DFT results

1. chromium tantalum carbide Cr2Ta2C3 (C2/m), (001) surface, thickness t = 9.7 Å: GGA-PBEsol average nearest-neighbor distance ⟨dNN⟩ 1.972 Å, vertical distance between the film's topmost and bottommost nuclei 7.924 Å, minimum atomic pair distance r_min 1.848 Å
2. (100)-oriented KNOF2 surface (Pnma), thickness t = 13.8 Å: r2SCAN meta-GGA average nearest-neighbor distance ⟨dNN⟩ 1.731 Å, vertical distance between the film's topmost and bottommost nuclei 13.48 Å, minimum atomic pair distance r_min 1.129 Å
3. sodium cadmium arsenide NaCdAs (Pnma), (001) surface, thickness t = 8.0 Å: r2SCAN meta-GGA average nearest-neighbor distance ⟨dNN⟩ 2.745 Å, vertical distance between the film's topmost and bottommost nuclei 6.909 Å, minimum atomic pair distance r_min 2.607 Å
4. (001)-oriented intermetallic MoAl surface (Fd-3m), thickness t = 9.3 Å: r2SCAN meta-GGA average nearest-neighbor distance ⟨dNN⟩ 2.626 Å, vertical distance between the film's topmost and bottommost nuclei 7.827 Å, minimum atomic pair distance r_min 2.594 Å
5. TiPdIn, (10-10) film, about 8 Å thick, with Ga for the outermost In: GGA-PBEsol average nearest-neighbor distance ⟨dNN⟩ 2.576 Å, thickness excluding van der Waals radii 6.476 Å, nearest-neighbour distance from a substitution site to the rest of the slab 2.574 Å
6. (11-20)-oriented intermetallic Nb4Rh surface (R-3m), thickness t = 9.1 Å: r2SCAN meta-GGA average nearest-neighbor distance ⟨dNN⟩ 2.713 Å, vertical distance between the film's topmost and bottommost nuclei 6.845 Å, minimum atomic pair distance r_min 2.628 Å
7. (10-10)-oriented intermetallic La3Rh2NiSn3 surface (P-62m), thickness t = 19.4 Å: r2SCAN meta-GGA average nearest-neighbor distance ⟨dNN⟩ 2.844 Å, vertical distance between the film's topmost and bottommost nuclei 18.15 Å, minimum atomic pair distance r_min 2.695 Å
8. (10-10)-oriented intermetallic NiZn2Al6 surface (P-62m), thickness t = 6.0 Å: r2SCAN meta-GGA average nearest-neighbor distance ⟨dNN⟩ 2.522 Å, vertical distance between the film's topmost and bottommost nuclei 4.379 Å, minimum atomic pair distance r_min 2.443 Å